Formula & Space group & Case & experiment & Functional & Calculated band gap Eg [eV] \\
\hline
VWS3Se & P3m1 & at 4 GPa & - & HISS & 0.00 \\
CuNiO2 & Pmmm & - & CuNiO2 (phase not stated): band gap = 2.4 eV (sol-gel film on p-Si) & r2SCAN meta-GGA & 0.00 \\
CaNi3O4 & Pm-3n & - & - & PBEsol+DMFT & 1.29 \\
C6H14N4O6 & P21/c & +4.5% biaxial strain in the (100) plane, other dimensions held & - & r2SCANh & 4.49 \\